According to DFT-PBE, Ga substituting for Ge in CaNiGeH (P4/nmm) (25% Ga) has a density of states N(E) averaged over approximately E_F ± 0.4 eV of 0.377 states/eV per atom.

At the DFT-PBE level, a neutral vacant W site (site 1 of 2) in ordered Ta0.5Nb0.5WC2 (P3m1, trigonal) (32-site supercell) shows a density of states N(E) averaged over approximately E_F ± 0.4 eV of 0.229 states/eV per atom.

According to DFT-PBEsol, an O dopant on a N site in ordered Ta0.5Nb0.5N (P-6, hexagonal) (substitution level 1/18) has a density of states N(E) averaged over approximately E_F ± 0.4 eV of 0.167 states/eV per atom.

At the DFT-PBEsol level, Al substituting for Ir in TiIrO4 (Cmmm) (1 in 4) shows a density of states N(E) averaged over approximately E_F ± 0.4 eV of 0.353 states/eV per atom.